First-principles data

1. boron nitride, sheet, +3% in-plane biaxial strain: non-SCC DFTB+LJ (tight binding) lowest optical phonon at the zone centre (negative if imaginary) 706.5 cm⁻¹
2. ilmenite-type magnesium metastannate in #148, -1.5% biaxial strain parallel to (0001): WC volume 11 Å³/atom
3. Si2N2O in Cmc21, +3.6% biaxial strain in the (010) plane, other dimensions held: GW (G₀W₀@PBE) theoretical smallest direct gap 6.348 eV
4. Pb2SSe in #166: DFT (PBE) volume 28 Å³/atom
5. Nb5N6 in #193, -3% biaxial strain parallel to (0001): r2SCAN meta-GGA strain normal to the (0001) plane 1.793 %
6. manganese(II) aluminate spinel in #227, -2.4% biaxial strain parallel to (001): DFT (PBE) largest spin moment on one atom 4.244 μB [experiment: unstrained MnAl2O4 (spinel, Fd-3m): ordered moment 3.58 μB (for Mn, 4.2 K, tetrahedral site, inversion 0.042, not corrected for inversion, neutron diffraction)]
7. HfSi5C3Ge3 in P3m1: DFT (PBE) (remark: doubtful: it includes the strain energy of another functional's geometry) formation energy 0.2 eV/atom
8. CdSiSe2 in #187, in the CdSiS2 lattice: DFT (PBE) density of states within about 0.2 eV of the Fermi level 0.315 states/eV per atom